Calculated properties

We ran DFT (PBEsol) on orthorhombic ordered Ge$_{0.5}$Si$_{0.5}$O$_2$ [Cmmm, no. 65] (-2% (100) biaxial strain) and found that its a-axis lattice constant is 6.108 Å, its lattice parameter b is 6.007 Å, its c is 2.729 Å, its calculated density is 5.463 g/cm³, its nearest-neighbor distance averaged over all atoms is 1.794 Å and its minimum first-shell coordination distance d$_{min}$ of Si is 1.767 Å. We ran DFT (PBEsol) on orthorhombic Pd$_5$CoSi$_2$Ge [Amm2, no. 38] (uniaxially strained by -2% along [100]) and found that its a-axis lattice constant is 3.509 Å, its lattice parameter b is 11.19 Å, its c is 6.264 Å, its calculated density is 9.717 g/cm³, its nearest-neighbor distance averaged over all atoms is 2.385 Å and its minimum first-shell coordination distance d$_{min}$ of Ge is 2.343 Å.